Compound  Symmetry  Theory  Result
trigonal LiZrSe2  P-3m1, #164  r2SCAN  plasma energy (minimum over polarisation directions) 1.69 eV; principal plasma energy ratio ħω_p,mid/ħω_p,max 1; α_sol (flat surface) 62 %; visible light transmission (VLT) at 200 nm film thickness 2 %; plasmonic quality factor −ε1/ε2 at 555 nm 0.00; reflectance at 555 nm 32 %
monoclinic Li3BC2  C2/m, #12  r2SCAN  plasma energy (minimum over polarisation directions) 2.34 eV; principal plasma energy ratio ħω_p,mid/ħω_p,max 0.99; α_sol (flat surface) 37 %; visible light transmission (VLT) at 10 nm film thickness 77 %; plasmonic quality factor −ε1/ε2 at 633 nm 2.80; reflectance at 633 nm 63 %
trigonal SrHf2N3  P-3m1, #164  r2SCAN  plasma energy (minimum over polarisation directions) 4.20 eV; principal plasma energy ratio ħω_p,mid/ħω_p,max 1; α_sol (flat surface) 48 %; visible light transmission (VLT) at 200 nm film thickness 20 %; plasmonic quality factor −ε1/ε2 at 555 nm 0.00; reflectance at 555 nm 5 %
Ac4SbS3  C2/m  r2SCAN  plasma energy (minimum over polarisation directions) 3.59 eV; principal plasma energy ratio ħω_p,mid/ħω_p,max 0.96; α_sol (flat surface) 50 %; visible light transmission (VLT) at 200 nm film thickness 4 %; plasmonic quality factor −ε1/ε2 at 555 nm 0.00; reflectance at 555 nm 11 %